First-principles data

r2SCAN+rVV10 predicts that a freestanding (010)-oriented HfO2 thin film 8 cation layers thick, cut from the ferroelectric orthorhombic Pca2_1 phase (polar axis: c, adsorbed H2O: 2 per face, cell area: 26 Å²) (remark: not checked against measurements) has an energy above the monoclinic bulk (space group P21/c), with H2O referenced to the free molecule at 0 K of 16.3 meV per cation and an energy of the parent bulk crystal relative to the bulk monoclinic (P21/c) phase of 44.8 meV per cation.